Calculated properties

rev-vdW-DF2 predicts that the band of the Si-H stretch of SiH bonded to three Si (3 modes per cell) at the reacting site after the step SiH2Cl2(g) → SiHCl2* + H* (at two neighbouring top atoms (bare Si and bare Si)) on otherwise H-terminated Si(111) (1.2 nm² cell) (remark: the product may have lower forms) has an average length of the bonds undergoing the stretching vibration of 1.504 Å.
DFT-PBEsol predicts that the band of the antisymmetric C-H stretch of CH3 bonded to Si (6 modes per cell) at the reacting site after the step O-H* + SiMe3Cl → O-SiMe3* + HCl on amorphous SiO2 with 4.1 OH per nm² (1.5 nm² cell) (remark: one small patch, and a learned potential made the glass; the product may have lower forms) has an average length of the bonds undergoing the stretching vibration of 1.104 Å.